DFT results

AlNi in Pm3̄m, step (edge ∥ [011]) on the (100) surface (Al termination), unreconstructed, one layer high, from the vicinal (6 -1 1) surface with terraces 12.2 Å wide, third lowest-energy edge termination in PBEsol at midway chemical potentials, whose least coordinated atom is Al with 4 neighbours, with 1 more Al atom per period than the crystal and its terraces would have
functional: PBEsol
remark: the same calculation in r2SCAN+rVV10 missed its lab check
ledge energy per edge period with μ at the mean of its pure-element bounds: 1281 meV
E_step per unit length (μ midway between the pure-element limits): 316.3 meV/Å
nickel-rich step-edge formation energy per repeat (μ_Ni at its pure-element value): 1960 meV
aluminum-rich step-edge formation energy per repeat (μ_Al at its pure-element value): 601 meV

amorphous HfO₂ surface with an OH density of 6.7 nm⁻², (cyclopentadienyl)trimethoxohafnium adsorbed on a full inhibitor layer of bis(dimethylamino)dimethylsilane (bound by SiMe2(NMe2)2 + H* → SiC4H12N* + C2H7N; 1.7 per nm²), surface cell area 1.19 nm²
functional: transition-state theory on HSE06-D3(BJ)//r2SCAN+rVV10
remark: not checked against measurements; one patch of a glass that a learned potential made; with estimated vibrations
Arrhenius activation energy for molecular desorption (250 °C): 0.84 eV
log10 of the molecular desorption rate constant in s⁻¹ at 150 °C: 8.4
log10 of the molecular desorption rate constant in s⁻¹ at 250 °C: 10.3
log10 of the molecular desorption rate constant in s⁻¹ at 350 °C: 11.6

a shorted capacitor of wurtzite Al0.67Sc0.33N (0001) between C-ended TaC(111) electrodes, 8 cation planes thick, ordered alloy with zigzag chains of the rarer cation, rock-salt TaC strained to fit the film, abrupt single-domain model
functional: TASK on r2SCAN+rVV10 geometries
remark: the same calculation in HSE06 missed its lab check
n-type SBH (polarization away from the interface): 2.25 eV
n-type Schottky barrier with polarisation pointing towards the interface: 2.72 eV
p-type SBH (polarization away from the interface): 1.77 eV
p-type Schottky barrier with polarisation pointing towards the interface: 1.30 eV

gaseous BMe2(PH3), name: dimethyl(phosphine)boron
functional: ωB97X-D3(BJ)
B–C distance (center to ligand): 1.589 Å
B–P separation: 1.856 Å
C–B–C valence angle: 123 °
angle subtended at B by C and P: 118 °

gaseous IrClBr3, name: tribromochloroiridium
functional: ωB97X-D3(BJ)
remark: a ground state's spin is unsure
Hirshfeld atomic charge of Ir: 0.29 e
Hirshfeld atomic charge of Cl: -0.14 e
least positive Hirshfeld partial charge among the bromine atoms: -0.10 e
Hirshfeld charge of the most positive bromine atom: -0.03 e
Hirshfeld ρs(Ir): 0.61
Hirshfeld ρs(Cl): 0.14

gaseous Hf(CH2SiMe3)(NMe2)3
functional: PBE0-D3(BJ)
Hf-L bond length (L bound through C): 2.238 Å
Hf-L bond length (L bound through N): 2.026 Å
intrinsic atomic orbital charge on the central Hf: 1.36 e
Q_Bader of the central Hf: 2.39 e

a shorted capacitor of tetragonal (P4mm) PbTiO3 (001) between Pd(001) electrodes, 16 cation planes thick, ending in TiO2 below and PbO above, fcc Pd strained to fit the film, abrupt single-domain model, polarized away from the top interface, planes counted from the interface that the polarization points away from
functional: r2SCAN+rVV10
remark: not checked against measurements
layer-projected DOS at the Fermi energy, cation layer 13: 0.00075 per eV per cation
layer-projected DOS at the Fermi energy, cation layer 14: 0.024 per eV per cation
layer-projected DOS at the Fermi energy, cation layer 15: 0.022 per eV per cation
layer-projected DOS at the Fermi energy, cation layer 16: 0.12 per eV per cation

amorphous sp²-BN, reaction B-N + NH3 → B-NH2 + H-N of one molecule with one B-N bond, for cleavage of one 1.48 Å bond selected for a low transition-state energy, where the attacked B has 3 N neighbors and the departing N has 3 B neighbors, with angles of 102° and 143° to the bond at that N
functional: rev-vdW-DF2 on r2SCAN+rVV10 geometries
remark: the same calculation in r2SCAN+rVV10 missed its lab check on reaction energies; the glass is a bond-switching model; other bonds change too
ΔEr with respect to the isolated gas molecule and the empty glass host (exothermic if < 0): -2.49 eV